DFT results

SiOCH, modeled as methylated amorphous SiO2 with 2.8 Si-CH3 and 1.4 OH per nm², reaction O-[C4H12NSi]* + RuCp2 → O-Ru(C5H5)* + [C4H12NSi]C5H5 (RuCp2 = bis(cyclopentadienyl)ruthenium) at a full inhibitor layer of bis(dimethylamino)dimethylsilane (bound by SiMe2(NMe2)2 + H* → SiC4H12N* + C2H7N; 0.7 per nm²), simulation cell cross-section 1.45 nm² by optB88-vdW//r²SCAN+rVV10 (remark: not checked against measurements; a higher saddle may lie on the way; one patch of a glass that a learned potential made; the slab may have a lower form) => transition-state energy (relative to the separated reactants) 2.72 eV, activation barrier (from the adsorbed state) 3.53 eV